DFT results

Q: What does HSE06 hybrid DFT give for Ta2SiTe4 (P21/c)?
A: The computed VBM–CBM gap is 0.27 eV.

Q: What does r2SCAN meta-GGA give for the (11-2) surface of (NH4)3Zn5In2F15 (C2)?
A: The surface energy γ is 0.40 J/m^2.

Task: estimate the r2SCAN+rVV10 result for Ag12Cd5AlSn5MoTe12Se12 (C2).
Answer: magnetic moment 0.06 μB per atom

Task: estimate the HSE06 hybrid DFT result for PbBiCrO4 (P42/m).
Answer: computed direct band gap 2.06 eV

Q: What does r2SCAN meta-GGA give for BiAs3O6 (P-1)?
A: The modulus of rigidity is 14 GPa and the Young's modulus is 35 GPa.

Task: estimate the r2SCAN meta-GGA result for Mg3Be4P4H2 (R-3m).
Answer: atomic volume 13.1 Å3/atom

Q: What does r2SCAN meta-GGA give for the (001) surface of Mo5N8 (Cmcm) (slab: large)?
A: The r²SCAN ΔE_ads(H) is -1.41 eV.

Task: estimate the r2SCAN (on a learned potential's structures, which DFT didn't relax again where its forces were small, with any size correction from that potential's own relaxations) result for LaTa3O9 (Pnma).
Answer: migration energy for vacancy-mediated O diffusion along the most favorable pathway 0.49 eV

Q: What does r2SCAN, against HSE06's band edges give for cobalt at the nickel position (Co(Ni)) in RbNi2AlO6 (R-3)?
A: The donor depth below E_c is 2.35 eV, the acceptor level position above E_v is 2.50 eV, the deepest defect level measured from the nearest band edge is 0.92 eV, the peak position of the acceptor luminescence band is 2.12 eV and the classical energy barrier to non-radiative capture at the defect is 4.88 eV.

Task: estimate the the study of a defect (r2SCAN, against HSE06's band edges) result for F on O's site in LaTiO2N (P212121).
Answer: E_f(defect) at E_F = (E_V + E_C)/2 for the most favorable chemical potentials 0.12 eV

Q: What does GGA-PBEsol give for La5AlS4 (I4/m)?
A: The atomic volume is 25.8 Å3/atom.

Task: estimate the r2SCAN meta-GGA result for CsZr3N4 (R-3m).
Answer: magnetic moment 0.00 μB per atom

Q: What does r2SCAN+rVV10 give for Sb8Te9 (R-3m)?
A: The modulus of rigidity is 21 GPa and the Young's modulus is 52 GPa.

Task: estimate the r2SCAN+rVV10 result for the (001) surface of BaLa3Ga4 (P21/m).
Answer: surface energy γ 0.45 J/m^2

Q: What does r2SCAN meta-GGA give for AgNb2O6 (I222)?
A: The atomic volume is 12.8 Å3/atom.

Task: estimate the r2SCAN+rVV10 result for a neutral Bi vacancy in Rb3TlBi4Se8 (R-3m).
Answer: net moment change per monovacancy (ΔM_vac) 1 Bohr magnetons

Task: estimate the r2SCAN+rVV10 result for MgSn2Te4 (R-3m).
Answer: compression modulus 34 GPa

Task: estimate the r2SCAN meta-GGA result for Ba3Ta6Si4O26 (P-62m).
Answer: self-trapped hole (STH) binding energy 1.02 eV and energy of the self-trapped hole level above the valence band maximum 2.48 eV

Experimentally, Sn (I41/amd) has a shear modulus of 18.4 GPa (cast). Experimentally, Sn (tetragonal, I41/amd) has a Young's modulus of 54.3 GPa (polycrystal).
Q: What does r2SCAN+rVV10 give for simple hexagonal Sn?
A: The modulus of rigidity is 28 GPa and the Young's modulus is 72 GPa.

Task: estimate the r2SCAN+rVV10 result for V3O2Te4 (C2/m).
Answer: atomic volume 23.6 Å3/atom

Q: What does r2SCAN meta-GGA give for Be2SnSiN4 (Pc)?
A: The D_calc is 4.78 g/cm³ and the cohesive energy is 5.24 eV per atom.

Task: estimate the r2SCAN meta-GGA result for Zr8Hg5C6 (P2/m).
Answer: D_calc 9.04 g/cm³, signed distance to the hull of all other phases (positive above) 27 meV atom⁻¹, cohesive energy 5.63 eV per atom and Fermi-level density of states 0.38 per eV per atom

Task: estimate the r2SCAN meta-GGA result for La2BN3 (Cmcm).
Answer: atomic volume 14.3 Å3/atom

Task: estimate the r2SCAN meta-GGA result for TiMoAl2 (P4/mmm).
Answer: atomic volume 15.4 Å3/atom

Task: estimate the r2SCAN meta-GGA result for Co5Ga4Sb2 (C2/m).
Answer: magnetic moment 0.00 μB per atom

Task: estimate the HSE06 hybrid DFT result for YCuMg3S5 (Pnnm).
Answer: computed VBM–CBM gap 2.50 eV

Experimentally, LaH3 (Fm-3m) has an optical gap of 1.87 eV. Experimentally, LaH3 (cubic, Fm-3m) has a density of 5.36 g/cm³ (298 K).
Q: What does HSE06 hybrid DFT give for LaH3 (Pm-3m)?
A: The computed direct band gap is 3.36 eV and the D_calc is 2.38 g/cm³.

Q: What does GGA-PBEsol give for Lu2O2Te (Amm2)?
A: The modulus of rigidity is 28 GPa and the Young's modulus is 75 GPa.

Task: estimate the r2SCAN+rVV10 result for Y5Rh2Te2 (Cmce).
Answer: ΔH_f -1.11 eV per atom

Task: estimate the r2SCAN+rVV10 result for NaLiLa4Co2Zn2B2 (P4mm).
Answer: ΔH_f -0.25 eV per atom

Q: What does r2SCAN meta-GGA give for the (11-1) surface of Pd5B (P21/c) (remark: on (11−1), C next to Pd, O to B and Pd)?
A: The r²SCAN co-adsorption energy of adjacent CO2 fragments is -0.93 eV.

Q: What does HSE06 hybrid DFT give for Dy2CuGa2O7 (Pnnm) (remark: 4f levels left out)?
A: The computed VBM–CBM gap is 3.30 eV.